Calculated properties

A surface W atom (bonded to 10 W, and to O and C of the adsorbate; level with the adsorbate-free surface's top heavy atom; one of 3 alike) beside intact adsorbed tricarbonyl(2,3-dimethylbutadiene)ruthenium on clean W(110) (adsorbed at an areal density of 0.88/nm²) was studied in RPBE ΔSCF on r²SCAN+rVV10 geometries (remark: its lab check passed, but had no case like this; at best metastable, as a reacted form is lower), where its W 4f7/2 XPS peak position on a Fermi-referenced binding-energy scale calibrated with one measured line equals 31.37 eV and its W 4f7/2 BE shift from the substrate signal equals -0.02 eV.